Crystal  Symmetry  System  Functional  Remark  On-site force constant (stiffest axis, with all other atoms held) [eV/Å²]  On-site force constant (middle axis, with all other atoms held) [eV/Å²]  On-site force constant (softest axis, with all other atoms held) [eV/Å²]
β-Si3N4  P63/m  interstitial Si, charge +3, Cs symmetry, atom: the defect's Si, with 3 N and 1 Si as neighbours  DFT-r2SCAN  further local modes may be missing  24.5  18.1  9.88